DFT results

1. W4Ge3Si5 [Cm], +3.6% biaxial strain in the (010) plane: r2SCAN electronic DOS in a window of about ±0.4 eV centered on the Fermi energy 0.176 states/eV per atom, strain energy per atom 54.58 meV/atom, mean in-plane normal stress in the tension-positive convention 15.94 GPa